Relaxed structures from a DFT study of interstitial H near the interface of amorphous Al2O3 on monolayer MoS2

They can include metastable forms and reference structures, such as a clean host or a free molecule. Learned potentials proposed many of the starting structures, and made any amorphous part.

A periodic cell (Al60H9Mo16O94S32, charge -1), relaxed in r2SCAN+rVV10:
211
Lattice="12.6898 0 0 0 10.9897 0 0 0 19.6064" pbc="T T T"
S 3.647 1.582 1.527
S 6.818 1.58 1.536
S 9.981 1.578 1.546
S 5.228 4.321 1.535
S 8.399 4.324 1.539
S 11.576 4.321 1.533
S 0.467 7.067 1.506
S 3.655 7.061 1.519
S 6.816 7.07 1.544
S 9.973 7.079 1.534
S 2.067 9.814 1.522
S 5.237 9.816 1.533
S 8.396 9.821 1.542
S 11.536 9.822 1.542
S 0.441 1.594 1.605
S 2.048 4.32 1.554
Mo 2.062 0.663 3.083
Mo 5.23 0.662 3.088
Mo 8.395 0.661 3.102
Mo 11.558 0.655 3.111
Mo 0.464 3.43 3.127
Mo 3.642 3.408 3.098
Mo 6.813 3.407 3.099
Mo 9.989 3.416 3.098
Mo 5.228 6.149 3.095
Mo 2.058 6.163 3.076
Mo 8.4 6.153 3.097
Mo 11.573 6.162 3.074
Mo 0.453 8.898 3.061
Mo 3.654 8.889 3.077
Mo 6.818 8.904 3.1
Mo 9.977 8.906 3.105
S 3.646 1.567 4.638
S 11.564 4.358 4.646
S 0.469 7.078 4.631
S 3.64 7.068 4.646
S 9.992 7.071 4.649
S 2.043 9.791 4.587
S 5.223 9.819 4.649
S 0.472 1.576 4.664
S 6.807 1.576 4.66
S 9.981 1.584 4.659
S 5.225 4.319 4.66
S 8.4 4.322 4.662
S 2.064 4.351 4.658
S 6.813 7.07 4.657
S 8.396 9.821 4.67
S 11.577 9.807 4.655
H 1.956 10.558 6.556
H 8.335 7.121 6.825
H 3.343 2.371 7.239
H 9.255 2.262 7.256
O 2.371 2.642 7.252
O 11.312 3.573 7.372
O 2.35 10.885 7.378
O 10.571 9.171 7.65
O 11.653 6.609 7.736
O 12.406 0.65 7.793
O 4.849 2.1 7.775
O 8.529 6.969 7.761
O 0.776 8.926 7.843
O 9.568 1.683 7.96
O 6.636 4.636 8.016
O 1.073 5.365 8.024
Al 1.435 1.315 8.109
O 3.825 4.823 8.101
Al 12.01 4.917 8.165
Al 10.253 7.596 8.241
Al 12.025 9.906 8.197
Al 11.402 2.098 8.275
Al 0.795 7.17 8.297
O 2.728 7.589 8.266
O 6.985 0.391 8.355
Al 5.236 3.694 8.394
Al 2.151 4.026 8.441
Al 5.279 0.557 8.511
Al 2.576 9.39 8.466
O 4.502 9.861 8.484
Al 7.131 6.14 8.636
O 5.611 7.181 8.617
Al 3.945 6.45 8.759
O 0.59 2.766 8.959
Al 8.341 1.088 9.147
Al 5.571 8.771 9.43
O 2.376 1.128 9.605
O 11.657 4.858 9.921
O 10.156 7.265 9.95
O 11.084 1.925 10.038
O 0.299 7.351 10.016
O 12.048 9.914 9.983
O 9.362 0.046 10.159
O 5.167 3.556 10.204
O 2.542 3.784 10.156
O 2.235 9.665 10.238
O 4.939 0.722 10.319
O 7.595 6.281 10.329
O 7.599 2.169 10.43
H 9.385 3.882 10.414
O 6.928 9.315 10.39
O 3.619 6.232 10.514
Al 1.494 2.367 10.566
Al 11.307 0.301 10.819
Al 11.593 6.446 10.799
Al 3.224 0.222 10.877
Al 11.484 3.398 10.884
Al 0.619 8.909 10.905
Al 5.897 2.099 10.96
O 4.703 8.551 10.969
Al 3.885 4.545 11.107
Al 8.291 10.141 11.196
O 0.315 0.838 11.377
Al 8.977 7.156 11.352
Al 8.701 3.068 11.663
Al 3.408 7.6 11.665
O 0.407 3.235 11.8
Al 6.831 5.614 11.768
O 9.229 8.847 11.926
Al 5.739 9.796 11.886
O 2.651 1.72 12.118
O 10.254 6.14 12.096
O 7.037 0.038 12.181
O 12.622 5.755 12.247
O 1.772 8.022 12.189
O 5.266 5.056 12.3
O 12.051 8.457 12.305
O 10.546 3.295 12.408
O 4.043 10.472 12.379
O 7.597 4.2 12.509
O 10.667 10.944 12.483
O 2.833 4.445 12.633
O 5.664 2.287 12.706
O 7.772 6.768 12.746
Al 0.804 1.571 12.889
O 8.675 1.81 12.98
Al 0.973 4.462 13.054
Al 0.464 7.221 13.142
Al 10.617 9.235 13.089
Al 10.825 4.893 13.193
O 6.225 8.89 13.338
O 3.966 7.159 13.364
Al 10.282 1.329 13.542
Al 7.047 1.254 13.614
Al 3.242 2.743 13.581
Al 6.085 3.872 13.67
O 1.457 0.077 13.806
Al 3.199 10.877 13.829
Al 3.348 5.618 14.036
O 12.038 1.581 14.077
O 1.485 2.917 14.107
O 1.534 5.896 14.188
Al 8.074 5.882 14.205
O 12.15 4.416 14.329
Al 4.878 8.342 14.295
O 9.533 4.899 14.395
O 4.311 3.956 14.496
O 9.471 8.694 14.518
O 3.74 1.341 14.675
O 12.123 7.234 14.67
O 6.883 2.671 14.81
O 6.547 5.309 14.823
Al 7.427 9.202 14.832
O 11.697 9.819 14.835
O 3.634 9.526 14.922
O 6.845 10.951 14.862
Al 0.218 0.071 15.043
O 9.756 0.582 15.074
Al 12.601 2.898 15.364
Al 0.065 5.722 15.648
O 5.985 8.296 15.644
O 3.635 5.942 15.846
O 8.397 6.705 15.814
Al 10.075 7.259 15.825
Al 10.033 9.925 15.942
Al 12.533 8.454 15.976
Al 9.887 4.45 16.098
O 10.786 2.925 16.207
O 1.102 9.727 16.23
O 0.496 1.369 16.25
Al 4.391 4.389 16.258
Al 4.066 1.493 16.419
O 10.983 5.793 16.41
O 8.261 9.74 16.438
O 0.661 4.185 16.483
Al 2.846 9.59 16.499
Al 9.823 1.498 16.572
Al 7.007 2.831 16.578
O 0.961 7.085 16.64
Al 7.046 0.105 16.678
Al 7.051 5.588 16.662
O 3.335 3.069 16.834
O 8.313 4.229 16.843
O 10.906 8.485 16.773
O 5.72 1.402 16.925
O 8.158 1.525 17.119
O 5.882 4.158 17.057
Al 2.619 6.678 17.143
O 3.001 0.251 17.21
Al 5.532 8.151 17.32
O 10.596 0.121 17.353
O 3.603 8.221 17.367
Al 1.941 3.869 17.63
Al 1.333 0.813 17.664
O 6.277 6.703 17.782
O 5.962 9.867 17.781
H 11.321 10.977 17.987
O 2.589 5.34 18.23
H 5.456 10.33 18.458
O 1.496 2.392 18.555
O 0.337 10.885 18.737
H 0.423 9.936 18.843
H 1.012 2.382 19.4

A periodic cell (Al60H9Mo16O94S32, charge +1), relaxed in r2SCAN+rVV10:
211
Lattice="12.6898 0 0 0 10.9897 0 0 0 19.6064" pbc="T T T"
S 3.57 1.651 1.513
S 6.737 1.65 1.513
S 9.906 1.652 1.524
S 1.968 4.391 1.538
S 5.147 4.395 1.515
S 8.321 4.398 1.52
S 11.498 4.394 1.514
S 0.395 7.142 1.492
S 3.576 7.135 1.507
S 6.737 7.143 1.523
S 9.897 7.152 1.512
S 1.999 9.882 1.522
S 5.158 9.887 1.517
S 8.319 9.891 1.517
S 11.467 9.892 1.524
S 0.366 1.663 1.584
Mo 1.985 0.736 3.071
Mo 5.152 0.732 3.072
Mo 8.317 0.732 3.074
Mo 11.484 0.724 3.091
Mo 0.385 3.5 3.108
Mo 3.563 3.479 3.081
Mo 6.733 3.479 3.076
Mo 9.912 3.49 3.081
Mo 1.982 6.233 3.063
Mo 5.151 6.222 3.078
Mo 8.322 6.229 3.077
Mo 11.496 6.235 3.055
Mo 0.38 8.97 3.054
Mo 3.58 8.96 3.072
Mo 6.741 8.977 3.081
Mo 9.903 8.979 3.084
S 0.393 1.648 4.646
S 3.569 1.64 4.622
S 6.733 1.647 4.634
S 9.902 1.654 4.63
S 1.984 4.417 4.642
S 5.148 4.39 4.637
S 8.318 4.397 4.641
S 11.487 4.434 4.623
S 0.393 7.147 4.616
S 3.564 7.136 4.634
S 6.737 7.143 4.639
S 9.916 7.146 4.627
S 1.97 9.869 4.586
S 5.151 9.892 4.635
S 8.321 9.895 4.644
S 11.5 9.88 4.637
H 2.011 10.644 6.566
H 8.33 7.107 6.773
H 9.098 1.501 6.984
H 3.192 2.349 7.205
H 7.188 4.277 7.194
O 2.249 2.654 7.323
O 11.391 3.545 7.332
O 2.321 10.918 7.445
O 11.664 6.612 7.695
O 8.527 6.922 7.706
O 10.56 9.187 7.673
O 12.378 0.67 7.825
O 4.775 2.031 7.753
O 9.483 1.61 7.86
O 0.77 8.924 7.855
O 6.675 4.588 7.955
Al 11.258 2.045 8.138
O 3.873 4.801 8.105
Al 12.017 4.921 8.123
O 1.091 5.371 8.064
Al 1.371 1.321 8.213
Al 10.267 7.592 8.209
Al 12.021 9.905 8.224
Al 0.783 7.172 8.294
O 2.743 7.597 8.308
Al 5.149 3.574 8.439
O 4.598 9.894 8.433
Al 2.153 4.04 8.495
Al 2.533 9.397 8.468
O 5.624 7.123 8.601
Al 5.216 0.604 8.683
Al 7.16 6.205 8.651
Al 3.934 6.428 8.783
O 6.884 1.072 9.11
O 0.574 2.824 9.182
Al 8.601 1.394 9.412
Al 5.555 8.743 9.393
O 2.379 1.115 9.656
O 10.897 1.963 9.902
O 11.59 4.86 9.857
O 10.111 7.247 9.908
O 0.262 7.337 10.002
O 12.059 9.931 10.009
O 9.407 0.045 10.2
O 5.347 3.457 10.186
O 2.706 3.747 10.152
O 6.953 9.317 10.244
O 2.203 9.666 10.239
O 7.626 6.165 10.319
O 4.888 0.594 10.481
O 3.713 6.18 10.536
O 8.061 2.585 10.629
Al 1.644 2.395 10.657
Al 11.8 3.305 10.682
Al 11.247 0.309 10.819
Al 11.561 6.43 10.769
Al 3.166 0.171 10.949
Al 6.251 1.92 10.872
O 4.694 8.574 10.913
Al 0.61 8.869 10.915
Al 4.02 4.479 11.141
Al 8.275 10.101 11.115
O 0.177 0.98 11.371
Al 8.977 7.179 11.359
Al 3.452 7.575 11.662
O 0.531 3.287 11.823
Al 6.868 5.614 11.81
Al 5.666 9.943 11.792
O 9.218 8.858 11.897
O 7.075 0.184 11.99
O 10.587 3.542 12.039
O 2.641 1.687 12.139
Al 8.868 3.137 12.072
O 10.268 6.235 12.107
O 1.795 7.959 12.148
O 5.343 4.984 12.304
O 12.6 5.729 12.255
O 12.085 8.438 12.319
O 3.955 10.381 12.422
O 10.69 10.866 12.512
O 5.903 2.299 12.627
O 2.902 4.404 12.647
O 7.736 4.324 12.692
O 7.77 6.811 12.744
Al 0.779 1.566 12.916
Al 1.031 4.458 13.101
Al 10.974 4.955 13.108
Al 0.495 7.192 13.144
Al 10.622 9.161 13.09
O 8.841 1.812 13.204
O 6.243 9.023 13.216
O 4.045 7.143 13.334
Al 7.109 1.262 13.64
Al 3.235 2.722 13.63
Al 10.348 1.081 13.722
Al 6.113 3.832 13.713
O 1.44 0.05 13.781
Al 3.179 10.835 13.879
Al 3.413 5.612 14.039
O 12.031 1.578 14.087
O 1.504 2.877 14.136
Al 8.142 5.754 14.127
O 1.589 5.902 14.152
Al 4.949 8.394 14.204
O 12.213 4.37 14.315
O 9.665 4.821 14.323
O 4.362 3.902 14.501
O 9.493 8.668 14.504
O 3.77 1.306 14.668
O 12.128 7.172 14.672
O 6.904 2.632 14.837
O 6.586 5.274 14.816
Al 7.531 9.154 14.795
O 6.985 10.917 14.819
O 3.684 9.501 14.938
O 11.739 9.763 14.875
Al 0.284 10.97 15.094
O 9.812 0.456 15.229
Al 12.621 2.853 15.396
O 6.065 8.258 15.535
Al 0.087 5.666 15.678
O 8.489 6.597 15.737
O 3.677 5.891 15.831
Al 10.152 7.161 15.788
Al 12.575 8.393 15.992
Al 9.942 4.372 16.052
Al 10.06 9.828 16.053
O 10.836 2.844 16.236
O 1.168 9.656 16.209
O 0.534 1.31 16.257
Al 4.444 4.351 16.277
Al 4.113 1.451 16.423
O 11.039 5.703 16.412
O 0.708 4.137 16.488
Al 2.909 9.541 16.52
O 8.281 9.647 16.464
Al 7.056 2.774 16.606
Al 7.123 5.532 16.614
O 1.001 7.026 16.631
Al 7.099 0.042 16.671
Al 9.885 1.425 16.698
O 3.38 3.024 16.83
O 8.369 4.155 16.794
O 10.942 8.384 16.783
O 5.769 1.337 16.898
O 5.939 4.11 17.064
Al 2.672 6.636 17.133
O 3.041 0.213 17.213
O 8.195 1.462 17.16
Al 5.606 8.099 17.227
O 3.67 8.163 17.343
O 10.616 0.027 17.49
Al 1.996 3.834 17.633
Al 1.386 0.792 17.685
O 6.356 6.667 17.707
O 5.981 9.812 17.718
H 11.383 10.889 18.081
O 2.663 5.299 18.217
H 5.455 10.258 18.392
O 1.541 2.368 18.564
O 0.377 10.84 18.72
H 0.541 9.923 18.946
H 1.012 2.373 19.383

A periodic cell (Al60H9Mo16O94S32, charge -1), relaxed in r2SCAN+rVV10:
211
Lattice="12.6898 0 0 0 10.9897 0 0 0 19.6064" pbc="T T T"
S 3.654 1.646 1.541
S 6.82 1.645 1.545
S 9.987 1.643 1.546
S 5.234 4.385 1.544
S 8.402 4.389 1.542
S 11.585 4.385 1.533
S 0.481 7.135 1.51
S 3.661 7.127 1.529
S 6.82 7.134 1.544
S 9.978 7.145 1.53
S 2.081 9.879 1.538
S 5.242 9.883 1.54
S 8.402 9.886 1.543
S 11.546 9.884 1.548
S 0.451 1.658 1.611
S 2.057 4.382 1.564
Mo 2.069 0.728 3.096
Mo 5.235 0.726 3.1
Mo 8.402 0.725 3.103
Mo 11.565 0.719 3.112
Mo 0.471 3.494 3.133
Mo 3.65 3.472 3.109
Mo 6.82 3.474 3.108
Mo 9.995 3.482 3.097
Mo 2.067 6.226 3.085
Mo 5.236 6.214 3.102
Mo 8.407 6.22 3.099
Mo 11.579 6.231 3.068
Mo 0.464 8.963 3.07
Mo 3.663 8.953 3.09
Mo 6.824 8.967 3.101
Mo 9.985 8.968 3.106
S 11.568 4.432 4.641
S 0.473 7.141 4.635
S 10.002 7.134 4.646
S 2.053 9.857 4.605
S 0.473 1.64 4.671
S 3.649 1.633 4.655
S 6.817 1.641 4.667
S 9.989 1.65 4.655
S 2.069 4.412 4.669
S 5.235 4.386 4.669
S 8.41 4.391 4.665
S 3.649 7.13 4.656
S 6.822 7.134 4.66
S 5.234 9.881 4.658
S 8.404 9.883 4.669
S 11.582 9.872 4.657
H 1.804 10.627 6.619
H 9.023 2.384 7.228
H 7.911 7.367 7.222
H 3.182 2.318 7.347
O 11.453 3.477 7.289
O 2.204 2.642 7.371
O 2.205 10.921 7.448
O 10.51 9.147 7.619
O 11.662 6.582 7.652
O 8.581 6.821 7.65
O 12.291 0.642 7.827
O 9.389 1.727 7.834
O 4.648 2.048 7.779
O 0.71 8.913 7.838
O 6.699 4.389 7.922
O 1.062 5.338 8.031
O 3.862 4.807 8.079
Al 11.988 4.891 8.095
Al 10.223 7.533 8.123
Al 1.287 1.328 8.245
Al 11.202 2.032 8.167
Al 11.953 9.872 8.204
Al 0.773 7.152 8.278
O 2.655 7.572 8.299
Al 5.24 3.615 8.375
Al 2.226 4.097 8.438
O 5.49 7.243 8.478
Al 2.5 9.388 8.458
O 4.451 9.939 8.462
H 9.31 4.523 8.641
Al 7.942 5.348 8.607
Al 5.099 0.631 8.704
Al 3.976 6.464 8.715
O 6.777 1.105 9.116
O 0.45 2.725 9.253
Al 5.474 8.713 9.338
Al 8.496 1.442 9.374
O 2.343 1.113 9.667
O 11.639 4.841 9.848
O 10.127 7.212 9.846
O 10.833 1.936 9.935
O 0.24 7.33 9.991
O 11.97 9.902 9.991
O 9.319 0.058 10.11
O 2.61 3.785 10.136
O 5.24 3.421 10.181
O 6.821 9.395 10.22
O 2.125 9.664 10.233
O 7.684 6.039 10.265
O 4.831 0.579 10.52
O 3.668 6.184 10.499
Al 1.624 2.41 10.646
O 7.982 2.588 10.64
Al 11.789 3.273 10.648
Al 11.539 6.412 10.717
Al 11.181 0.295 10.796
Al 3.107 0.14 10.948
Al 6.167 1.947 10.851
O 4.62 8.597 10.902
Al 0.553 8.871 10.89
Al 8.191 10.116 11.031
Al 3.978 4.49 11.082
Al 8.919 7.105 11.229
O 0.106 0.89 11.418
Al 3.399 7.567 11.617
Al 6.83 5.581 11.714
O 9.119 8.814 11.744
Al 5.617 9.958 11.724
O 0.484 3.238 11.843
O 7.052 0.192 11.992
Al 8.839 3.139 12.047
O 10.553 3.559 12.001
O 2.591 1.683 12.144
O 10.243 6.265 12.08
O 1.742 7.957 12.144
O 12.568 5.722 12.249
O 5.306 4.981 12.272
O 12.028 8.445 12.307
O 3.898 10.367 12.433
O 10.575 10.823 12.48
O 5.845 2.298 12.622
O 2.855 4.408 12.631
O 7.695 4.318 12.681
O 7.711 6.797 12.664
Al 0.737 1.548 12.907
Al 10.466 9.088 12.912
Al 0.991 4.449 13.087
Al 10.943 4.962 13.063
Al 0.44 7.201 13.127
O 8.823 1.828 13.197
O 6.208 9.043 13.18
O 3.991 7.15 13.314
Al 7.076 1.268 13.6
Al 3.198 2.729 13.607
Al 10.311 1.049 13.701
Al 6.076 3.842 13.672
O 1.412 0.053 13.815
Al 3.148 10.847 13.884
Al 3.368 5.619 14.012
O 11.992 1.557 14.091
O 1.469 2.877 14.14
Al 8.095 5.758 14.051
O 1.538 5.897 14.157
Al 4.905 8.414 14.15
O 12.17 4.367 14.298
O 9.635 4.838 14.283
O 9.468 8.689 14.414
O 4.326 3.914 14.475
O 3.739 1.323 14.664
O 12.082 7.19 14.669
Al 7.481 9.168 14.734
O 6.869 2.642 14.811
O 6.55 5.284 14.787
O 6.941 10.933 14.794
O 3.663 9.517 14.944
O 11.723 9.803 15.004
Al 0.268 0.001 15.129
O 9.767 0.459 15.218
Al 12.594 2.861 15.38
O 6.022 8.264 15.489
Al 0.065 5.673 15.65
O 8.467 6.613 15.665
Al 10.146 7.146 15.716
O 3.638 5.896 15.816
Al 9.918 4.371 16.003
Al 12.535 8.418 16.012
Al 10.046 9.822 16.009
O 10.808 2.845 16.223
Al 4.433 4.364 16.236
O 0.52 1.338 16.275
O 1.164 9.665 16.26
Al 4.093 1.472 16.411
O 11.013 5.692 16.381
O 8.253 9.643 16.405
O 0.682 4.148 16.474
Al 2.902 9.557 16.528
Al 7.08 0.048 16.63
Al 7.032 2.786 16.573
Al 7.112 5.548 16.559
O 0.966 7.037 16.621
Al 9.857 1.424 16.679
O 3.368 3.049 16.821
O 8.348 4.167 16.754
O 10.873 8.355 16.771
O 5.747 1.347 16.883
O 5.921 4.124 17.038
O 8.167 1.472 17.139
Al 2.64 6.647 17.117
O 3.035 0.233 17.219
Al 5.588 8.102 17.183
O 3.655 8.165 17.337
O 10.568 0.03 17.494
Al 1.975 3.853 17.616
Al 1.378 0.807 17.693
O 6.354 6.68 17.664
O 5.963 9.815 17.683
H 11.339 10.902 18.076
O 2.614 5.323 18.216
H 5.452 10.256 18.37
O 1.542 2.389 18.563
O 0.374 10.87 18.744
H 0.537 9.954 18.968
H 1.055 2.389 19.408

A periodic cell (Al60H9Mo16O94S32, net moment 1 μB), relaxed in r2SCAN+rVV10:
211
Lattice="12.6898 0 0 0 10.9897 0 0 0 19.6064" pbc="T T T"
S 3.606 1.665 1.523
S 6.772 1.664 1.523
S 9.942 1.662 1.529
S 2.006 4.404 1.548
S 5.184 4.406 1.524
S 8.356 4.41 1.52
S 11.538 4.408 1.518
S 3.612 7.147 1.515
S 0.433 7.156 1.499
S 6.772 7.155 1.528
S 9.934 7.166 1.517
S 2.034 9.897 1.529
S 5.193 9.902 1.524
S 8.356 9.904 1.525
S 11.501 9.905 1.534
S 0.402 1.676 1.596
Mo 2.022 0.749 3.081
Mo 5.188 0.746 3.081
Mo 8.353 0.745 3.083
Mo 11.518 0.738 3.099
Mo 0.423 3.513 3.118
Mo 3.602 3.492 3.09
Mo 6.772 3.494 3.085
Mo 9.947 3.504 3.079
Mo 2.018 6.246 3.072
Mo 5.188 6.233 3.085
Mo 8.36 6.239 3.078
Mo 11.533 6.249 3.06
Mo 0.415 8.983 3.061
Mo 3.616 8.973 3.078
Mo 6.778 8.989 3.085
Mo 9.937 8.991 3.091
S 3.605 1.654 4.635
S 6.77 1.663 4.644
S 9.937 1.673 4.636
S 5.188 4.403 4.648
S 8.361 4.41 4.644
S 11.52 4.448 4.628
S 3.602 7.149 4.641
S 0.427 7.16 4.624
S 6.775 7.154 4.642
S 9.951 7.155 4.632
S 2.006 9.88 4.592
S 5.189 9.904 4.642
S 11.534 9.893 4.645
S 0.427 1.661 4.656
S 2.022 4.43 4.653
S 8.356 9.907 4.651
H 1.959 10.641 6.579
H 8.272 7.113 6.782
H 9.052 1.969 7.058
H 3.209 2.339 7.304
O 2.237 2.645 7.349
O 11.376 3.523 7.324
O 2.283 10.914 7.451
O 10.543 9.167 7.646
O 11.637 6.6 7.684
O 8.488 6.963 7.714
O 12.348 0.653 7.824
O 4.712 2.049 7.772
O 0.751 8.91 7.849
O 9.458 1.633 7.863
O 6.626 4.58 7.995
O 1.062 5.355 8.046
O 3.844 4.799 8.101
Al 11.99 4.912 8.109
Al 1.34 1.321 8.221
Al 11.251 2.04 8.171
Al 10.219 7.575 8.182
Al 11.995 9.886 8.211
Al 0.768 7.158 8.289
O 2.725 7.583 8.309
Al 5.238 3.617 8.398
O 4.546 9.9 8.434
Al 2.186 4.068 8.467
Al 2.523 9.387 8.464
H 9.082 4.374 8.601
Al 7.125 6.091 8.606
O 5.612 7.147 8.583
Al 5.155 0.622 8.689
Al 3.954 6.426 8.762
O 6.826 1.087 9.116
O 0.492 2.773 9.202
Al 8.542 1.414 9.395
Al 5.529 8.738 9.375
O 2.36 1.117 9.661
O 11.58 4.855 9.85
O 10.871 1.946 9.934
O 10.101 7.242 9.89
O 0.242 7.33 9.997
O 12.017 9.915 9.998
O 9.363 0.054 10.167
O 5.253 3.404 10.194
O 2.619 3.775 10.155
O 6.894 9.36 10.246
O 2.165 9.664 10.233
O 7.592 6.214 10.314
O 4.859 0.559 10.503
O 3.701 6.175 10.523
Al 1.611 2.395 10.648
O 8.015 2.581 10.639
Al 11.777 3.3 10.672
Al 11.531 6.429 10.748
Al 11.217 0.3 10.811
Al 6.199 1.937 10.862
O 4.657 8.578 10.899
Al 0.581 8.869 10.901
Al 3.128 0.157 10.952
Al 3.99 4.464 11.11
Al 8.235 10.117 11.092
Al 8.933 7.165 11.313
O 0.159 0.926 11.39
Al 3.425 7.568 11.64
O 0.489 3.258 11.835
Al 6.834 5.63 11.787
O 9.171 8.851 11.85
Al 5.634 9.961 11.756
O 7.058 0.192 12.001
O 10.556 3.556 12.025
O 2.611 1.684 12.142
Al 8.84 3.142 12.062
O 10.24 6.251 12.097
O 1.766 7.951 12.139
O 12.572 5.723 12.249
O 5.316 4.981 12.291
O 12.056 8.441 12.313
O 3.913 10.364 12.428
O 10.64 10.853 12.502
O 5.869 2.298 12.629
O 2.872 4.401 12.641
O 7.708 4.335 12.682
O 7.74 6.817 12.741
Al 0.755 1.555 12.913
Al 10.555 9.135 13.027
Al 1.003 4.451 13.092
Al 10.947 4.963 13.091
Al 0.465 7.192 13.133
O 8.824 1.826 13.206
O 6.213 9.039 13.197
O 4.014 7.146 13.324
Al 7.086 1.266 13.624
Al 3.21 2.724 13.619
Al 10.323 1.074 13.713
Al 6.088 3.837 13.693
O 1.418 0.05 13.8
Al 3.155 10.839 13.882
Al 3.387 5.612 14.022
O 12.006 1.57 14.088
O 1.48 2.876 14.137
Al 8.113 5.753 14.107
O 1.559 5.898 14.148
Al 4.919 8.407 14.178
O 12.184 4.369 14.307
O 9.643 4.827 14.312
O 4.338 3.905 14.489
O 9.475 8.671 14.473
O 3.749 1.312 14.666
O 12.1 7.177 14.667
O 6.881 2.638 14.827
O 6.561 5.275 14.81
Al 7.498 9.159 14.765
O 6.958 10.924 14.81
O 3.663 9.508 14.942
O 11.721 9.775 14.92
Al 0.264 10.977 15.11
O 9.784 0.456 15.223
Al 12.601 2.857 15.388
O 6.037 8.259 15.511
Al 0.069 5.668 15.663
O 8.471 6.597 15.721
O 3.651 5.892 15.821
Al 10.137 7.154 15.764
Al 9.923 4.371 16.037
Al 12.549 8.402 15.995
Al 10.045 9.823 16.032
O 10.815 2.844 16.231
O 1.152 9.66 16.232
O 0.516 1.321 16.265
Al 4.433 4.356 16.256
Al 4.096 1.459 16.418
O 11.02 5.698 16.401
O 8.26 9.643 16.438
O 0.689 4.142 16.48
Al 2.892 9.548 16.524
Al 7.036 2.776 16.594
Al 7.107 5.535 16.598
O 0.979 7.03 16.622
Al 7.082 0.042 16.654
Al 9.864 1.423 16.689
O 3.367 3.035 16.825
O 8.351 4.156 16.784
O 10.908 8.372 16.779
O 5.75 1.339 16.892
O 5.921 4.112 17.057
Al 2.65 6.64 17.122
O 3.027 0.222 17.215
O 8.175 1.463 17.152
Al 5.587 8.099 17.204
O 3.652 8.163 17.338
O 10.591 0.025 17.486
Al 1.979 3.842 17.623
Al 1.373 0.801 17.688
O 6.34 6.671 17.69
O 5.963 9.811 17.701
H 11.357 10.892 18.078
O 2.633 5.31 18.215
H 5.447 10.253 18.385
O 1.533 2.379 18.561
O 0.367 10.855 18.731
H 0.532 9.94 18.959
H 1.025 2.382 19.394
